compound, space group, system, method, D(E) averaged from about 0.4 eV below to about 0.4 eV above E_F [states/eV per atom]
A15 Ta₃Au, Pm3̄n, "Au-site Mn, 1 in 8", HSE12s, 0.828